Relaxed structures from a DFT study of the reaction Al(CH3)3(g) → Al(CH3)2* + CH3* (dissociative adsorption) at neighbouring atoms of two dimers in one row (bare Si and bare Si) on otherwise H-covered Si(001)-2×1

They can include metastable forms and reference structures, such as a clean host or a free molecule. Learned potentials proposed many of the starting structures, and made any amorphous part.

A slab (AlC3H55Si112), relaxed in r2SCAN+rVV10 with the first 64 atoms held:
171
Lattice="15.3748 0 0 0 15.3748 0 0 0 27.5" pbc="T T F"
H 1.922 0.789 6
H 5.766 0.789 6
H 9.609 0.789 6
H 13.453 0.789 6
H 1.922 3.055 6
H 5.766 3.055 6
H 9.609 3.055 6
H 13.453 3.055 6
H 1.922 4.633 6
H 5.766 4.633 6
H 9.609 4.633 6
H 13.453 4.633 6
H 1.922 6.899 6
H 5.766 6.899 6
H 9.609 6.899 6
H 13.453 6.899 6
H 1.922 8.476 6
H 5.766 8.476 6
H 9.609 8.476 6
H 13.453 8.476 6
H 1.922 10.742 6
H 5.766 10.742 6
H 9.609 10.742 6
H 13.453 10.742 6
H 1.922 12.32 6
H 5.766 12.32 6
H 9.609 12.32 6
H 13.453 12.32 6
H 1.922 14.586 6
H 5.766 14.586 6
H 9.609 14.586 6
H 13.453 14.586 6
Si 1.922 1.922 6.968
Si 5.766 1.922 6.968
Si 9.609 1.922 6.968
Si 13.453 1.922 6.968
Si 1.922 5.766 6.968
Si 5.766 5.766 6.968
Si 9.609 5.766 6.968
Si 13.453 5.766 6.968
Si 1.922 9.609 6.968
Si 5.766 9.609 6.968
Si 9.609 9.609 6.968
Si 13.453 9.609 6.968
Si 1.922 13.453 6.968
Si 5.766 13.453 6.968
Si 9.609 13.453 6.968
Si 13.453 13.453 6.968
Si 0 1.922 8.327
Si 3.844 1.922 8.327
Si 7.687 1.922 8.327
Si 11.531 1.922 8.327
Si 0 5.766 8.327
Si 3.844 5.766 8.327
Si 7.687 5.766 8.327
Si 11.531 5.766 8.327
Si 0 9.609 8.327
Si 3.844 9.609 8.327
Si 7.687 9.609 8.327
Si 11.531 9.609 8.327
Si 0 13.453 8.327
Si 3.844 13.453 8.327
Si 7.687 13.453 8.327
Si 11.531 13.453 8.327
Si 3.879 -0.001 9.686
Si 7.653 0 9.684
Si 11.559 0 9.684
Si 15.341 0.001 9.682
Si 3.876 3.844 9.684
Si 7.654 3.844 9.684
Si 11.563 3.844 9.685
Si 15.342 3.844 9.684
Si 3.88 7.688 9.685
Si 7.655 7.687 9.684
Si 11.566 7.686 9.681
Si 15.344 7.687 9.683
Si 3.878 11.531 9.685
Si 7.654 11.531 9.685
Si 11.562 11.532 9.684
Si 15.342 11.531 9.684
Si 1.921 0.002 10.955
Si 1.922 3.845 10.958
Si 9.608 3.844 10.96
Si 1.925 7.689 10.957
Si 9.612 7.684 10.953
Si 1.922 11.531 10.958
Si 9.608 11.53 10.959
Si 9.604 15.372 10.961
Si 13.451 0.003 11.12
Si 5.765 3.844 11.126
Si 13.452 3.844 11.126
Si 5.768 7.692 11.131
Si 13.454 7.685 11.121
Si 5.766 11.531 11.129
Si 13.452 11.531 11.123
Si 5.768 15.371 11.132
Si 1.921 1.923 12.273
Si 9.607 1.921 12.275
Si 1.923 5.767 12.274
Si 9.61 5.767 12.274
Si 1.926 9.61 12.275
Si 9.615 9.604 12.267
Si 9.597 13.45 12.28
Si 1.917 13.456 12.269
Si 5.765 1.922 12.528
Si 13.45 1.922 12.527
Si 5.768 5.766 12.527
Si 13.453 5.766 12.526
Si 5.776 9.614 12.537
Si 13.453 9.605 12.519
Si 5.77 13.448 12.538
Si 13.447 13.457 12.517
Si 0.107 1.923 13.766
Si 3.733 1.922 13.767
Si 7.795 1.922 13.77
Si 11.42 1.921 13.769
Si 0.11 5.767 13.767
Si 3.737 5.767 13.768
Si 7.797 5.777 13.768
Si 11.423 5.767 13.768
Si 0.105 9.606 13.759
Si 3.738 9.615 13.773
Si 7.817 9.619 13.766
Si 11.425 9.606 13.758
Si 7.798 13.431 13.792
Si 0.1 13.458 13.758
Si 3.729 13.456 13.763
Si 11.419 13.454 13.757
Si 0.713 0 14.984
Si 3.121 0 14.985
Si 0.717 3.845 14.986
Si 3.125 3.845 14.986
Si 8.405 3.849 14.982
Si 10.814 3.846 14.985
Si 0.717 7.69 14.986
Si 3.126 7.69 14.986
Si 8.392 7.695 15.006
Si 10.804 7.689 14.979
Si 0.696 11.534 14.972
Si 3.098 11.539 14.976
Si 10.812 11.531 14.965
Si 8.402 15.371 14.987
Si 10.812 15.371 14.984
Si 8.402 11.523 15.06
H 11.395 11.538 16.34
H 7.876 0.005 16.387
H 0.182 3.845 16.38
H 3.659 3.844 16.38
H 7.874 3.845 16.379
H 11.344 3.847 16.381
H 0.183 7.691 16.381
H 3.66 7.689 16.383
H 11.336 7.692 16.377
H 0.166 11.533 16.368
H 3.59 11.558 16.382
H 0.178 15.373 16.378
H 3.656 15.372 16.38
H 11.348 15.368 16.379
C 7.72 7.7 16.778
H 6.652 7.932 16.796
H 7.861 6.725 17.249
H 8.256 8.427 17.4
H 5.343 10.312 17.353
Al 7.79 11.077 17.399
C 5.939 10.97 17.992
H 5.45 11.948 17.957
H 10.086 10.189 18.189
C 9.278 10.78 18.628
H 9.725 11.742 18.902
H 5.866 10.6 19.018
H 8.958 10.294 19.553

A slab (AlC3H55Si112), relaxed in r2SCAN+rVV10 with the first 64 atoms held:
171
Lattice="15.3748 0 0 0 15.3748 0 0 0 27.5" pbc="T T F"
H 1.922 0.789 6
H 5.766 0.789 6
H 9.609 0.789 6
H 13.453 0.789 6
H 1.922 3.055 6
H 5.766 3.055 6
H 9.609 3.055 6
H 13.453 3.055 6
H 1.922 4.633 6
H 5.766 4.633 6
H 9.609 4.633 6
H 13.453 4.633 6
H 1.922 6.899 6
H 5.766 6.899 6
H 9.609 6.899 6
H 13.453 6.899 6
H 1.922 8.476 6
H 5.766 8.476 6
H 9.609 8.476 6
H 13.453 8.476 6
H 1.922 10.742 6
H 5.766 10.742 6
H 9.609 10.742 6
H 13.453 10.742 6
H 1.922 12.32 6
H 5.766 12.32 6
H 9.609 12.32 6
H 13.453 12.32 6
H 1.922 14.586 6
H 5.766 14.586 6
H 9.609 14.586 6
H 13.453 14.586 6
Si 1.922 1.922 6.968
Si 5.766 1.922 6.968
Si 9.609 1.922 6.968
Si 13.453 1.922 6.968
Si 1.922 5.766 6.968
Si 5.766 5.766 6.968
Si 9.609 5.766 6.968
Si 13.453 5.766 6.968
Si 1.922 9.609 6.968
Si 5.766 9.609 6.968
Si 9.609 9.609 6.968
Si 13.453 9.609 6.968
Si 1.922 13.453 6.968
Si 5.766 13.453 6.968
Si 9.609 13.453 6.968
Si 13.453 13.453 6.968
Si 0 1.922 8.327
Si 3.844 1.922 8.327
Si 7.687 1.922 8.327
Si 11.531 1.922 8.327
Si 0 5.766 8.327
Si 3.844 5.766 8.327
Si 7.687 5.766 8.327
Si 11.531 5.766 8.327
Si 0 9.609 8.327
Si 3.844 9.609 8.327
Si 7.687 9.609 8.327
Si 11.531 9.609 8.327
Si 0 13.453 8.327
Si 3.844 13.453 8.327
Si 7.687 13.453 8.327
Si 11.531 13.453 8.327
Si 3.879 -0.001 9.686
Si 7.653 0 9.684
Si 11.56 0 9.684
Si 15.341 0.001 9.682
Si 3.877 3.844 9.684
Si 7.654 3.844 9.684
Si 11.563 3.844 9.685
Si 15.342 3.844 9.684
Si 3.88 7.688 9.685
Si 7.655 7.687 9.684
Si 11.566 7.686 9.681
Si 15.344 7.687 9.683
Si 3.878 11.531 9.685
Si 7.654 11.531 9.684
Si 11.562 11.532 9.684
Si 15.342 11.531 9.684
Si 1.921 0.003 10.955
Si 1.922 3.845 10.958
Si 9.608 3.844 10.96
Si 1.925 7.689 10.958
Si 9.612 7.684 10.953
Si 1.922 11.532 10.958
Si 9.608 11.53 10.959
Si 9.604 15.372 10.962
Si 13.451 0.003 11.121
Si 5.765 3.844 11.126
Si 13.452 3.844 11.126
Si 5.768 7.691 11.13
Si 13.454 7.685 11.121
Si 5.766 11.531 11.128
Si 13.452 11.531 11.123
Si 5.768 15.371 11.132
Si 1.921 1.923 12.274
Si 9.607 1.921 12.275
Si 1.923 5.768 12.274
Si 9.61 5.767 12.274
Si 1.926 9.61 12.275
Si 9.615 9.604 12.266
Si 9.598 13.449 12.28
Si 1.917 13.457 12.269
Si 5.765 1.922 12.528
Si 13.451 1.922 12.527
Si 5.768 5.766 12.527
Si 13.454 5.766 12.526
Si 5.775 9.614 12.536
Si 13.453 9.605 12.519
Si 5.77 13.448 12.538
Si 13.447 13.457 12.518
Si 0.108 1.923 13.766
Si 3.734 1.923 13.768
Si 7.795 1.922 13.77
Si 11.42 1.921 13.769
Si 0.11 5.767 13.767
Si 3.737 5.768 13.767
Si 7.798 5.777 13.769
Si 11.424 5.767 13.767
Si 0.106 9.607 13.76
Si 3.738 9.616 13.773
Si 7.816 9.619 13.766
Si 11.425 9.607 13.758
Si 7.797 13.43 13.792
Si 0.1 13.459 13.758
Si 3.729 13.456 13.761
Si 11.418 13.454 13.758
Si 0.713 0 14.984
Si 3.122 0 14.985
Si 0.717 3.845 14.986
Si 3.126 3.846 14.986
Si 8.406 3.848 14.982
Si 10.814 3.845 14.985
Si 0.717 7.69 14.986
Si 3.126 7.691 14.986
Si 8.394 7.696 15.005
Si 10.806 7.689 14.977
Si 0.697 11.534 14.972
Si 3.099 11.541 14.976
Si 10.81 11.53 14.967
Si 8.402 15.371 14.987
Si 10.812 15.371 14.985
Si 8.399 11.522 15.06
H 11.391 11.536 16.344
H 7.876 0.002 16.387
H 0.183 3.845 16.38
H 3.661 3.846 16.381
H 7.875 3.844 16.379
H 11.345 3.846 16.381
H 0.183 7.691 16.381
H 3.661 7.688 16.383
H 11.337 7.692 16.376
H 0.167 11.534 16.368
H 3.593 11.563 16.381
H 0.178 15.373 16.378
H 3.657 15.371 16.38
H 11.347 15.369 16.379
C 7.733 7.699 16.779
H 6.658 7.894 16.802
H 5.352 10.236 17.242
H 7.913 6.734 17.257
H 8.245 8.45 17.391
Al 7.773 11.081 17.399
C 5.926 10.827 17.96
H 5.399 11.781 18.061
H 10.069 10.286 18.253
C 9.252 10.889 18.659
H 5.877 10.322 18.929
H 9.69 11.868 18.887
H 8.936 10.443 19.605
